Computed values

crystal, symmetry, functional, isolated-layer ionization energy IE (work function if metallic) [eV], ΔE_vac across an isolated layer [eV], theoretical band gap shift of the free-standing single layer relative to the bulk [eV], net magnetic moment per unit area of a freestanding monolayer [μB per nm²], layer exfoliation energy [meV Å⁻²]
HfSe5, Cmcm, vdW-DF3-opt2, 5.20, 0.00, 0.00, 0, 18.1